Simulation summary

## tetragonal Ni9SnSi2 (nickel tin silicide) (P4/mmm, No. 123)
DFT-r2SCAN results
unscreened free-electron (Drude) plasma energy: 1.96 eV
minimum unscreened plasma energy over polarizations: 1.72 eV
energy of the lowest plasmon mode: 18.75 eV
negative of the ratio of the real to the imaginary part of the permittivity at 633 nm: 0.55
solar-weighted absorptance of an optically thick sample: 34 %
T_vis of a 10 nm film: 21 %

## Ca2MgPt3Al4 (P-4m2)
DFT-r2SCAN results
unscreened free-electron (Drude) plasma energy: 5.02 eV
minimum unscreened plasma energy over polarizations: 3.28 eV
energy of the lowest plasmon mode: 14.13 eV
negative of the ratio of the real to the imaginary part of the permittivity at 633 nm: 1.3
solar-weighted absorptance of an optically thick sample: 28 %
T_vis of a 10 nm film: 39 %

## tetragonal Nb-Au-Zn compound NbAu3Zn2 (P4/mmm, No. 123)
DFT-r2SCAN results
unscreened free-electron (Drude) plasma energy: 6.67 eV
minimum unscreened plasma energy over polarizations: 4.98 eV
energy of the lowest plasmon mode: 11.94 eV
negative of the ratio of the real to the imaginary part of the permittivity at 633 nm: 0.34
solar-weighted absorptance of an optically thick sample: 30 %
T_vis of a 10 nm film: 30 %

## orthorhombic Ca-Ni-Cu compound CaNi6Cu6 (Immm, No. 71)
DFT-r2SCAN results
unscreened free-electron (Drude) plasma energy: 3.99 eV
minimum unscreened plasma energy over polarizations: 3.35 eV
energy of the lowest plasmon mode: 8.87 eV
negative of the ratio of the real to the imaginary part of the permittivity at 633 nm: 0.36
solar-weighted absorptance of an optically thick sample: 36 %
T_vis of a 10 nm film: 26 %